reaction Ru(PhEt)(chd)* → Ru(cyclo[C(CH2CH2)CHCHCHCHCH])(chd)* + H* on Ru(10-15) precovered with 5.9 O per nm², 1.69 nm² cell, PhEt: ethylbenzene, chd: 1,3-cyclohexadiene by rev-vdW-DF2 (remark: this method missed its lab check on clean surfaces' barriers; the layer rearranges into a higher form than its reference, and a lower one may exist; the search may have missed a lower arrangement of the layer) → transition-state level on the energy profile, with the gas-phase reactant as zero -2.66 eV
RhCl(CO)2(ads) → Rh(CO)2(ads) + Cl(ads) on Rh(211) at an O precoverage of 7.5 nm⁻², cell cross-section 1.07 nm^2 by rev-vdW-DF2 (remark: this method missed its lab check on clean surfaces' barriers; the barrier may be too high, as the path starts above the reactants' lowest state; the layer rearranges into a higher form than its reference, and a lower one may exist) → transition-state level on the energy profile, with the gas-phase reactant as zero -2.53 eV
reaction N2H4* → 2 NH2* on Ir(111) precovered with 2.5 Me-amd per nm², 1.61 nm² cell, Me-amd: N,N'-dimethylacetamidinate by rev-vdW-DF2 (remark: this method missed its lab check on clean surfaces' barriers; any barrier to entering the layer is left out) → transition-state level on the energy profile, with the gas-phase reactant as zero -0.90 eV
the reaction MoH2Cp2* → MoHCp2* + H* on Mo(321) precovered with 1.8 (Cp) per nm², 1.67 nm² cell by r2SCAN+rVV10//rev-vdW-DF2 (remark: the same calculation in rev-vdW-DF2 missed its lab check on clean surfaces' barriers; any barrier to entering the layer is left out) → transition-state level on the energy profile, with the gas-phase reactant as zero -3.79 eV
Rh(CH2CHCH2)(CO)2* → Rh(CH2CHCH)(CO)2* + H* on Si-terminated RhSi(011) (MnP type, b < a < c) with 20.2 Rh nm⁻² preadsorbed, cell cross-section 1.58 nm^2 by RPBE//rev-vdW-DF2 (remark: the barrier may be too high, as the path starts above the reactants' lowest state) → transition-state level on the energy profile, with the gas-phase reactant as zero -1.66 eV